DFT results

Compound & Symmetry & Method & Average DOS within approximately ±0.4 eV of the Fermi level [states/eV per atom] \\
\hline
Y6Cu18ZnGa11 & R32, no. 155 & BEEF-vdW & 0.491 \\